Computed values

BiSBr (No. 11) was studied in HSE06+D3, where its mean distance from the S site to its 3 nearest neighbours equals 2.695 Å.